First-principles data

[HSE06+SOC] trigonal Cs1 K2 O8 P2 Sc1 in P-3m1, conduction electrons: Seebeck coefficient at 600 K and a carrier concentration of 1e+18 cm⁻³ = -636 uV/K, Seebeck coefficient at 600 K and a carrier concentration of 1e+19 cm⁻³ = -438 uV/K, Seebeck coefficient at 600 K and a carrier concentration of 1e+20 cm⁻³ = -248 uV/K, Seebeck coefficient at 600 K and a carrier concentration of 1e+21 cm⁻³ = -115 uV/K